First-principles data

We ran r2SCAN on Ir (Fm-3m) (in uniaxial strain normal to (111), lateral lattice held) and found that its distance between the Ir-Ir neighbours that the load stretches most (at 0% tensile strain) is 2.718 Å, its distance between the Ir-Ir neighbours that the load stretches most (at 1.2% tensile strain) is 2.740 Å, its distance between the Ir-Ir neighbours that the load stretches most (at 3% tensile strain) is 2.772 Å and its distance between the Ir-Ir neighbours that the load stretches most (at 6% tensile strain) is 2.827 Å.